DFT results

Calculations on the S atom at the [1-210]-axis symmetric tilt grain boundary on the (20-21) plane of hcp Ru (solute on the Ru site 1.2 Å away from the interface plane, boundary area of 0.72 nm² per solute atom) with DFT (r2SCAN) (remark: this method missed its lab check) yield a segregation energy from a substitutional site in bulk Ru (negative if bound) of -1.59 eV. Calculations on interfacial Mn at coincident Ru(0001)/w-AlN(000-1) (N-terminated) (solute replacing Ru, d = 1.0 Å from the interface plane, solute density 1/0.76 nm⁻², coincidence cell 4:3, twist 30°, ε(AlN) = 0.5%, 0.5%) with DFT (r2SCAN) (remark: not checked against measurements; an idealized interface, with no sites tried inside the AlN) yield a segregation energy from a substitutional site in bulk Ru (negative if bound) of -0.63 eV. Calculations on S at the coincidence interface of Ru(0001) with two sheets of graphene (one solute atom per 0.82 nm², matched at 13:16 surface cells, rotated by 13.9°, graphene strained by -1% and -1%) with rev-vdW-DF2 (remark: not checked against measurements; an idealized interface, with no sites tried inside the graphene) yield a segregation energy from a substitutional site in bulk Ru (negative if bound) (most stable site) of -2.45 eV.